Computed values

r²SCAN+rVV10 gives Zr-substituted wurtzite Al0.75Sc0.25N (cation-site fraction 6.25%) with compensating cation vacancies (cation-site fraction 2.08%) ((0001)-oriented film at -2% epitaxial strain, biaxial, one Al32Sc12Zr3N48 special quasirandom structure, uniform switching through the hexagonal layered (h-BN-type) phase) (remark: not checked against measurements) a polarization reversal barrier of 322.9 meV per formula unit, a ΔE between final and initial polarization states, E_final − E_initial, with dopants kept on their original sites of 9.9 meV per formula unit and a c-axis spontaneous polarization, half the polarization change on switching of 114.8 μC/cm2.
HSE06 on r²SCAN+rVV10 geometries predicts that polar orthorhombic (Pca21) HfO2 with Sc on 12.5% of the cation sites and compensating vacancies on 3.12% of the O sites ((111) film at -2% biaxial strain, one quasi-random Hf28Sc4O62 cell, uniform polarization reversal with oxygen crossing the cation planes, through Pbcm) (remark: not checked against measurements; includes an atom's hop to another site) has a polarization reversal barrier of 189.6 meV per formula unit.
r2SCAN meta-GGA gives HfO2:Sr (Pca2₁, 6.25% cation-site substitution, 3.12% of O sites vacant for charge balance) ((111) film, 0% biaxial strain, Hf30Sr2O62 SQS cell, homogeneous polarization switching via the tetragonal phase) (remark: not checked against measurements; the tetragonal structure is distorted) a polarization reversal barrier of 72.6 meV per formula unit, a ΔE between final and initial polarization states, E_final − E_initial, with dopants kept on their original sites of 69.9 meV per formula unit and a c-axis spontaneous polarization, half the polarization change on switching of 40.1 μC/cm2.
HSE06 on r²SCAN+rVV10 geometries predicts that Si-substituted wurtzite Zn0.67Mg0.33O (cation-site fraction 4.17%) with compensating cation vacancies (cation-site fraction 4.17%) (σ = 0, Zn28Mg16Si2O48 SQS (one configuration), lowest path found for P reversal of 48 f.u., no constraint on the path) (remark: not checked against measurements) has a polarization reversal barrier of 15.8 meV per formula unit.